Q: What does SevenNet-0 (machine-learned potential) give for rhombohedral BaCuZnIn in R3m?
A: The enthalpy of formation is -0.22 eV atom⁻¹.

Task: estimate the mBEEF result for rhombohedral CsRb2LaI6 in R3.
Answer: enthalpy of formation -1.85 eV atom⁻¹